| crystal | space group | theory | result | measured |
|---|---|---|---|---|
| Ca3Ge4Pt4 | No. 71 | the RPA on formation and cohesion (on r²SCAN's orbitals) | cohesive energy in the random-phase approximation 4.66 eV atom⁻¹; RPA energy of formation ΔEf -0.80 eV atom⁻¹ | - |
| Al2Bi2Te5 | No. 164 | the RPA on formation and cohesion (on r²SCAN's orbitals) | cohesive energy in the random-phase approximation 2.79 eV atom⁻¹; RPA energy of formation ΔEf -0.287 eV atom⁻¹ | - |
| pyrochlore yttrium hafnate | No. 227 | the RPA on formation and cohesion (on r²SCAN's orbitals) | cohesive energy in the random-phase approximation 7.34 eV atom⁻¹; RPA energy of formation ΔEf -3.85 eV atom⁻¹ | - |
| L12 CuNi3 | - | the RPA on formation and cohesion (on r²SCAN's orbitals) | cohesive energy in the random-phase approximation 4.01 eV atom⁻¹; RPA energy of formation ΔEf -0.001 eV atom⁻¹ | - |
| BLiO4Si | No. 82 | the RPA on formation and cohesion (on r²SCAN's orbitals) | cohesive energy in the random-phase approximation 5.86 eV atom⁻¹; RPA energy of formation ΔEf -2.82 eV atom⁻¹ | - |
| L12 MnZn3 | Pm-3m | the RPA on formation and cohesion (on r²SCAN's orbitals) | cohesive energy in the random-phase approximation 1.51 eV atom⁻¹ | - |
| Be3Fe | No. 221 | the RPA on formation and cohesion (on r²SCAN's orbitals) | cohesive energy in the random-phase approximation 3.57 eV atom⁻¹; RPA energy of formation ΔEf -0.119 eV atom⁻¹ | - |
| BSc3Sn | No. 221 | the RPA on formation and cohesion (on r²SCAN's orbitals) | cohesive energy in the random-phase approximation 4.80 eV atom⁻¹ | - |
| rock-salt NaCl | Fm-3m | the RPA on formation and cohesion (on r²SCAN's orbitals) | cohesive energy in the random-phase approximation 3.23 eV atom⁻¹; RPA energy of formation ΔEf -2.15 eV atom⁻¹ | cohesive energy 640 kJ/mol (enthalpy of atomization), formation enthalpy -411.3 kJ/mol (cubic, 298 K) |
| Li6MoN4 | P42/nmc | the RPA on formation and cohesion (on r²SCAN's orbitals) | cohesive energy in the random-phase approximation 3.86 eV atom⁻¹; RPA energy of formation ΔEf -0.764 eV atom⁻¹ | - |
| NiTc3 | No. 194 | the RPA on formation and cohesion (on r²SCAN's orbitals) | cohesive energy in the random-phase approximation 6.38 eV atom⁻¹; RPA energy of formation ΔEf -0.116 eV atom⁻¹ | - |
| B2 TiRu | Pm-3m | the RPA on formation and cohesion (on r²SCAN's orbitals) | cohesive energy in the random-phase approximation 6.37 eV atom⁻¹ | - |